Computed values

We ran Stillinger-Weber (force field) on mercury zinc sulfide (Hg₂Zn₃S₅) in R3m and found that its lowest optical phonon at the zone centre (negative if imaginary) is 38.81 cm⁻¹.
We ran PET-OMAD-S (machine-learned potential) on intermetallic AgCu₂Sn in P2₁/m and found that its lowest optical phonon at the zone centre (negative if imaginary) is 63.61 cm⁻¹.
When InGaSSe in R3m is calculated with LDA, the lowest optical phonon at the zone centre (negative if imaginary) is 23.93 cm⁻¹.
When magnesium germanium nitride in P3m1 is calculated with PBEsol+D3, the lowest optical phonon at the zone centre (negative if imaginary) is 144.8 cm⁻¹.
We ran PBEsol on NbWMo2 in Cmmm and found that its lowest optical phonon at the zone centre (negative if imaginary) is 98.34 cm⁻¹.
When TlGaGe₂Te₂ in R3m is calculated with LDA, the lowest optical phonon at the zone centre (negative if imaginary) is 30.62 cm⁻¹.
We ran MACE-MPA-0 (machine-learned potential) on Pb2ZrTiO6 in Amm2 and found that its lowest optical phonon at the zone centre (negative if imaginary) is 36.83 cm⁻¹.
We ran PET-MAD-S 1.6 (machine-learned potential) on tantalum tungsten nitride (Ta₂WN₃) in P-62m and found that its lowest optical phonon at the zone centre (negative if imaginary) is 145.4 cm⁻¹.
We ran PBEsol on In₂PSb in R3m and found that its lowest optical phonon at the zone centre (negative if imaginary) is 39.90 cm⁻¹.
When manganese zinc selenide (MnZnSe₂) in P-3m1 is calculated with MACE-MPA-0 (machine-learned potential), the lowest optical phonon at the zone centre (negative if imaginary) is 49.97 cm⁻¹.
We ran PET-MAD-S 1.6 (machine-learned potential) on TiNb2CN2 in Imm2 and found that its lowest optical phonon at the zone centre (negative if imaginary) is 124.8 cm⁻¹.
We ran PET-MAD-S 1.6 (machine-learned potential) on intermetallic Nb₂W₂Mo in C2/m and found that its lowest optical phonon at the zone centre (negative if imaginary) is 119.6 cm⁻¹.
When intermetallic Ni₂Cu₃ in Immm is calculated with EAM (force field), the lowest optical phonon at the zone centre (negative if imaginary) is 91.94 cm⁻¹.
We ran PBEsol on MnZnF₂Cl₂ in Cmmm and found that its lowest optical phonon at the zone centre (negative if imaginary) is 63.68 cm⁻¹.
We ran PET-OMat-S (machine-learned potential) on tungsten ruthenium oxide (WRuO₄) in P-42₁m and found that its lowest optical phonon at the zone centre (negative if imaginary) is 161.9 cm⁻¹.
We ran PET-OMat-S (machine-learned potential) on cobalt molybdenum germanide (CoMoGe₂) in P2₁ and found that its lowest optical phonon at the zone centre (negative if imaginary) is 98.93 cm⁻¹.